Formula; Space group; System; Method; Remark; Result
VBi2AsO8; I-4, no. 82; +1.6% (110) biaxial strain; PBE; -; "c-axis lattice parameter 12.00 angstrom; crystallographic density D_x 6.958 g/cm^3; nearest-neighbor distance averaged over all atoms 1.851 angstrom; out-of-plane strain ε_⊥ for the (110) orientation -1.350 %"
TiZrBa2O6; P4/mmm, no. 123; -; rev-vdW-DF2; doubtful; harmonic average of the effective mass of holes over crystal directions 1.184 mₑ
Pb2HfSnO6; Pmm2; +3.6% biaxial strain in the (001) plane; HSE06@PBE; -; calculated minimum direct band gap 3.406 eV
MoNbN2; P-3m1, no. 164; -1% (0001) biaxial strain; PET-MAD-S 1.6 (machine-learned potential); -; "total energy per atom referenced to zero strain 3.345 meV/atom; ⟨σ_∥⟩ (tension positive) -5.274 GPa"